First-principles data

ordered MoS<sub>0.5</sub>Te<sub>1.5</sub> (P-3m1) was studied in PBEsol+DMFT, where its maximum dynamically screened moment of a d shell in the paramagnetic state equals 0.052 μ_B and its maximum instantaneous local moment of a d shell equals 1.781 μ_B.
ordered Cd<sub>0.5</sub>Zn<sub>0.5</sub>Rh (Fm-3m) was studied in PBEsol+DMFT, where its maximum dynamically screened moment of a d shell in the paramagnetic state equals 0.103 μ_B, its maximum instantaneous local moment of a d shell equals 1.083 μ_B and its quasiparticle mass enhancement 1/Z equals 1.228.
Within PBEsol+DMFT, ordered WTa<sub>0.5</sub>Nb<sub>0.5</sub>C<sub>2</sub> (Pmmm) is found to have a maximum dynamically screened moment of a d shell in the paramagnetic state of 0.051 μ_B, a maximum instantaneous local moment of a d shell of 1.646 μ_B and a quasiparticle mass enhancement 1/Z of 1.013.
NiAl<sub>4</sub> (R-3m) was studied in PBEsol+DMFT, where its maximum dynamically screened moment of a d shell in the paramagnetic state equals 0.056 μ_B, its maximum instantaneous local moment of a d shell equals 0.943 μ_B and its quasiparticle mass enhancement 1/Z equals 1.081.
Within PBEsol+DMFT, MgRuIn (Pmmm) is found to have a maximum dynamically screened moment of a d shell in the paramagnetic state of 0.200 μ_B, a maximum instantaneous local moment of a d shell of 1.391 μ_B and a quasiparticle mass enhancement 1/Z of 1.292.
LuCoH6 (R-3m) (+1.5% biaxial strain in the (0001) plane) was studied in PBEsol+DMFT, where its maximum dynamically screened moment of a d shell in the paramagnetic state equals 0.000 μ_B and its maximum instantaneous local moment of a d shell equals 1.234 μ_B.
Within PBEsol+DMFT, LaRu<sub>2</sub>GeP (I4mm) (+2% biaxial strain in the (001) plane) is found to have a maximum dynamically screened moment of a d shell in the paramagnetic state of 0.039 μ_B, a maximum instantaneous local moment of a d shell of 1.461 μ_B and a quasiparticle mass enhancement 1/Z of 1.071.
TiZr<sub>2</sub> (I4/mmm) (on the lattice of HfZr2) was studied in PBEsol+DMFT, where its maximum dynamically screened moment of a d shell in the paramagnetic state equals 0.218 μ_B, its maximum instantaneous local moment of a d shell equals 1.665 μ_B and its quasiparticle mass enhancement 1/Z equals 1.071.
Within PBEsol+DMFT, Cu<sub>3</sub>AlNi<sub>2</sub> (P3m1) is found to have a maximum dynamically screened moment of a d shell in the paramagnetic state of 0.279 μ_B, a maximum instantaneous local moment of a d shell of 1.021 μ_B and a quasiparticle mass enhancement 1/Z of 1.687.
Within PBEsol+DMFT, MnNiO2 (Cmmm) is found to have a maximum dynamically screened moment of a d shell in the paramagnetic state of 4.791 μ_B and a maximum instantaneous local moment of a d shell of 4.811 μ_B.
Within PBEsol+DMFT, PtMn (P4/mmm) (+2.25% biaxial strain in the (110) plane, other dimensions held) is found to have a maximum dynamically screened moment of a d shell in the paramagnetic state of 4.014 μ_B and a maximum instantaneous local moment of a d shell of 4.107 μ_B.
TiRuNiZn (Pmmm) was studied in PBEsol+DMFT, where its maximum dynamically screened moment of a d shell in the paramagnetic state equals 0.088 μ_B, its maximum instantaneous local moment of a d shell equals 1.592 μ_B and its quasiparticle mass enhancement 1/Z equals 1.169.